Simulation summary

crystal	symmetry	method	result
Mo2O2(PO4)(P2O7)	Cc	r2SCAN+U	theoretical min. direct gap 1.40 eV
CsAlSi	P4/nmm	r2SCAN+rVV10	L* 69; color coordinate a* -1; colour coordinate b* -9; chroma C* 9
TlHgUBr₆ (thallium mercury uranium bromide)	#163	r2SCAN+U	electron mass m* in the basal (ab) plane 26 m_e; c-axis electron effective mass 40 m_e
In₂Te₂S	#44	r2SCAN+rVV10	Vzz(S) -14.5 ×10²¹ V/m²; asymmetry parameter η of the S EFG tensor 0.49; size of the S NMR quadrupolar coupling CQ 24.4 MHz; frequency of the uppermost S NQR line 12.7 MHz
ordered BaAuAs₀.₅P₀.₅	#187	r2SCAN+rVV10	400–700 nm absorption cross section per volume of a sphere in water in the small-particle limit 13 μm²/μm³; 700–1350 nm absorption cross section per volume of a sphere in water in the small-particle limit 3.0 μm²/μm³
Ag2Mn2AlS6	C2/m	r2SCAN + spin-orbit coupling	magnetic anisotropy constant K 0.24 MJ/m³; magnetic anisotropy energy (MAE) 0.15 meV per magnetic atom; anisotropy field 1.5 T; magnetic hardness parameter κ 1.37; theoretical (BH)_max 32 kJ/m³; spin part of the magnetisation 0.40 T
Ta-Nb compound Ta₁₀Nb	#12	DFT-r2SCAN	number of electrons in occupied 5d states per Ta atom 4.0; normalized first moment of the occupied Ta 5d projected density of states about EF -1.71 eV; number of electrons in occupied 4d states per Nb atom 4.4; normalized first moment of the occupied Nb 4d projected density of states about EF -1.67 eV
FrIrO₃ (francium iridium oxide)	#194	DFT-r2SCAN	nearest-neighbour Ir–O distance 1.97 Å; nearest-neighbour Fr–O distance 3.29 Å